First-principles data

formula, space group, system, method, "r_min(Si–O), charge state q = +1 [Å]", "Δr(Si) from the lattice site, q = +1 [Å]", "r_min(Si–O), charge state q = -1 [Å]", "Δr(Si) from the lattice site, q = -1 [Å]"
MgAl2O4 spinel, Fd-3m, Si on Al's site, DD-RSH-CAM, 1.80, 0.00, 1.77, 0.11
rhombohedral perovskite lanthanum aluminum oxide, -, Si atom occupying a La lattice site (SiLa), DD-RSH-CAM, 1.69, 1.29, 1.80, 0.81